We ran r²SCAN on Sn2Be2P3As (space group C2) (-1.2% isotropic strain within the (001) plane) and found that its lattice constant a is 12.09 Å, its lattice constant b is 5.393 Å, its lattice constant c is 5.491 Å, its density is 4.371 g/cm³, its mean distance to the nearest neighbour is 2.271 Å and its shortest distance from As to its first shell of neighbours is 2.270 Å.